Within r2SCAN+rVV10, a short-circuited RhAl(110)/Hf0.5Zr0.5O2(001)/RhAl(110) capacitor with a ferroelectric Pca2_1 film (8 cation planes thick, ordered alloy, CsCl-type RhAl strained to fit the film, abrupt single-domain model, polarization counted from cubic fluorite, polarized from bottom to top, with one O vacancy in the outermost layer at the bottom interface, one per 79 Å², neutral cell, planes counted from the interface that the polarization points away from) (remark: not checked against measurements) is found to have a defect-induced band shift relative to the Fermi level in cation plane 7 of -0.01 eV and a defect-induced band shift relative to the Fermi level in cation plane 8 of 0.00 eV.

Within r2SCAN+rVV10, the etch step *AlF3 + *O + HF(g) + HF(g) → *AlF3-F + *O-H + HF(g) (HF splitting its H-F bond over AlF3 and O, with a second HF as the proton's relay) on fluorinated α-Al2O3(1-102), with 8.2 terminal F and 8.2 bridging F per nm² (1.22 nm² supercell) (remark: the surface is metastable, as it has a lower form) is found to have a zero-point correction to the reaction energy (from the separated reactants to the separated products) of 0.15 eV.

Within HSE06 on r2SCAN geometries (VASP), substitutional Hf solute on the Ge site at a coherent (111) twin boundary in cubic germanium (Ge) (space group Fd-3m, No. 227) (net charge 0, measured from its energy on the bulk site) (remark: not checked against measurements) is found to have a site energy (1.2 Å from the fault's middle, in hexagonal stacking) of -0.119 eV and a site energy (2.1 Å from the fault's middle, in cubic stacking) of -0.071 eV.

the electron-induced dipolar dissociation of gaseous ScCl3(C2H4) into Cl⁻ and ScCl2(C2H4)⁺ was studied in ωB97M-V//ωB97X-D3(BJ) (remark: not checked against measurements), where its thermochemical threshold energy at 0 K equals 8.05 eV.

Within r2SCAN+rVV10, a slab model of the orthorhombic Pca21 Hf0.5Zr0.5O2 (101) surface (free-standing, 8 cation layers) (polar c axis, alternating Hf and Zr planes, 1×2 supercell, 3 OH⁻ adsorbed on the positive surface and 3 H⁺ on the negative surface per 74 Å² cell) (remark: not checked against measurements) is found to have a mean bond length in cation layer 1 (counted from the polarization's positive face) of 2.097 Å, a mean bond length in cation layer 2 (counted from the polarization's positive face) of 2.177 Å, a mean bond length in cation layer 3 (counted from the polarization's positive face) of 2.157 Å, a mean bond length in cation layer 4 (counted from the polarization's positive face) of 2.144 Å, a mean bond length in cation layer 5 (counted from the polarization's positive face) of 2.140 Å and a mean bond length in cation layer 6 (counted from the polarization's positive face) of 2.136 Å.

the aqueous equilibrium [HfF4(H2O)2] + F⁻ ⇌ [HfF5(H2O)2]⁻ was studied in LC-ωPBE-D3(BJ)/SMD//B3LYP-D4 with no outer waters (remark: the same calculation in ωB97M-V/SMD missed its lab check; the method's mean absolute error on like measurements is 8.8 log units), where its log10 of the binding constant at 25 °C equals 13.4.

Within r2SCAN+rVV10, HF on the (0001) face of α-quartz SiO2 with 9.7 F per nm² (coverage 0.70 × 10¹⁴ cm⁻², molecular state) is found to have a net Bader charge on the adsorbate of 0.00 e and a vacuum level shift on adsorption of 0.07 eV.

diffusion of H toward the bulk at the Al/Ni-terminated NiAl(110) surface (θ_H = 1.4 atoms/nm², lowest subsurface minimum ≤ 2.15 Å deep → lowest minimum 2.15–4.3 Å deep, tunneling excluded) was studied in RPBE + harmonic transition-state theory on rescaled rev-vdW-DF2 geometries and vibrations (remark: not checked against measurements), where its log10 of the rate constant in s⁻¹ (200 °C) equals 6.7, its log10 of the rate constant in s⁻¹ (300 °C) equals 7.8 and its log10 of the rate constant in s⁻¹ (400 °C) equals 8.6.

the bond scission of adsorbed AlCl3 that gives AlCl2* and Cl* on rhodium (111) was studied in harmonic transition-state theory on optB88-vdW//rev-vdW-DF2 (remark: the same calculation in rev-vdW-DF2 missed its lab check on barriers), where its log10 of the forward rate constant in s⁻¹ (200 °C) equals 11.2, its log10 of the forward rate constant in s⁻¹ (300 °C) equals 11.5, its log10 of the forward rate constant in s⁻¹ (400 °C) equals 11.6, its log10 of the backward rate constant in s⁻¹ (300 °C, per site at unit coverages) equals 10.0 and its log10 of the reaction probability per collision from the gas (300 °C) equals 0.0.

Al(Me-amd)Cl adsorbed on Al-terminated θ-CuAl2(001) (Me-amd: N,N'-dimethylacetamidinate) was studied in r2SCAN+rVV10//rev-vdW-DF2 (remark: the same calculation in rev-vdW-DF2 missed its lab check), where its formation energy (against Al(s), CH4(g), NH3(g), HCl(g) and H2(g)) equals 1.15 eV.

Within r2SCAN+rVV10, the reaction InMe3 → InMe2* + Me* (InMe3 = trimethylindium) on clean (100)-oriented TiN surface (surface cell area 1.16 nm²) (remark: not checked against measurements) is found to have a reaction energy (from the separated reactants to the adsorbed products, with the surface annealed) of -1.25 eV.

A Ga atom (bonded to 4 O; 3.56 Å from the defect) at an O vacancy (charge +2; the missing O was bonded to 2 Ga and 1 Zn; nearest metals Ga at 2.5 Å, Ga at 2.9 Å, Zn at 3.0 Å, Ga at 3.6 Å and In at 3.8 Å) in low-density a-InGaZnO4 (ρ = 4.75 g/cm³) was studied in HSE06 on r2SCAN geometries (remark: such values missed their lab check; a learned potential made the glass; the sign means little, as η is near 1), where its quadrupole coupling C_Q of ⁷¹Ga equals -11.7 MHz.